[r2SCAN+rVV10] (100) anatase-type TaNO surface, slab thickness = 7.8 Å: valence band maximum below the vacuum level = 6.6 eV
[LDA] (001) tin(IV) oxide surface (space group Fd-3m), slab thickness = 6.7 Å: valence band maximum below the vacuum level = 6.7 eV; vs observed: SnO2 (P42/mnm): ionisation energy 7.9 eV
[WC] barium thallium antimonide BaTlSb (space group P63mc), (10-10) surface, slab thickness = 4.2 Å: valence band maximum below the vacuum level = 3.3 eV
[MS-B86bl] Ga5P3Sb2 (space group Imm2), (010) surface, 10.1 Å film: valence band maximum below the vacuum level = 4.6 eV
[HSE06] Cs2RuO2Cl4 (space group I4/mmm), (100) surface, 14.5 Å film: valence band maximum below the vacuum level = 7.5 eV
[LDA] cadmium monoxide, thin film exposing the (101) face, with a thickness of about 10 Å: valence band maximum below the vacuum level = 6.1 eV
[r2SCAN] (010) PbSnSSe surface (space group Cm), slab thickness = 6.3 Å: valence band maximum below the vacuum level = 4.5 eV
[PBEsol] SiO2, (10-11) film, about 14 Å thick, with Se for the outermost O: valence band maximum below the vacuum level = 6.1 eV
[HSE06] (010) CdHg2SeTe2 surface (space group Cmc21), slab thickness = 3.9 Å: valence band maximum below the vacuum level = 5.7 eV
[HSE12+SOC] lead tin selenide Pb3Sn2Se5, thin film exposing the (010) face, approximately 9 Å thick, {100} in cubic notation, with germanium replacing the outermost tin: valence band maximum below the vacuum level = 4.8 eV
[rSCAN] (001) aluminum monophosphide surface (space group P42/mnm), slab thickness = 11.7 Å: valence band maximum below the vacuum level = 5.9 eV
[HSE06] Cs4CrTe4 (space group I-42m), (110) surface, 21.2 Å film (remark: doubtful: the step to a band edge, which was taken from another method's bands, may not hold here): valence band maximum below the vacuum level = 4.1 eV
[r2SCAN] CsO3Br (space group R3m), (11-20) surface, 12.9 Å film: valence band maximum below the vacuum level = 6.8 eV
[r2SCAN] Cu2CdGeS3Te (space group Cm), (010) surface, 7.9 Å film: valence band maximum below the vacuum level = 5.6 eV
[PBEsol] (11-20) KCdSbCl6 surface (space group P312), slab thickness = 3.4 Å: valence band maximum below the vacuum level = 6.7 eV
[MS0] CeO2, (111) film, about 9 Å thick, with S for the outermost O: valence band maximum below the vacuum level = 7.9 eV
[HSE06] (010) Sr2ZnPBi surface (space group P21/m), slab thickness = 4.5 Å: valence band maximum below the vacuum level = 4.3 eV
[r2SCAN+D3(BJ)] Ga2SeS (space group P2/m), nanosheet, thickness of 2 layers: valence band maximum below the vacuum level = 5.9 eV
[HSE06] cesium sodium vanadium oxide Cs2NaVO4 (space group P21/m), (010) surface, slab thickness = 12.3 Å: valence band maximum below the vacuum level = 5.9 eV
[HISS] (11-20) CdZn3Se3Te surface (space group P3m1), slab thickness = 10.3 Å: valence band maximum below the vacuum level = 6.0 eV
[HSEsol] WMo3Se4Te4, neutral Te monovacancy (site 2 of 4) in a sheet, calculated in a cell of 72 atoms (remark: doubtful): valence band maximum below the vacuum level = 5.9 eV
[LDA] aluminum chloride oxide, nanosheet: valence band maximum below the vacuum level = 8.2 eV
[r2SCAN] lithium uranium nitride Li2UN2 (space group P-3m1), (11-20) surface, slab thickness = 3.4 Å: valence band maximum below the vacuum level = 2.4 eV
[HISS] (010) NiSiSe surface (space group Pca21), slab thickness = 11.4 Å: valence band maximum below the vacuum level = 5.8 eV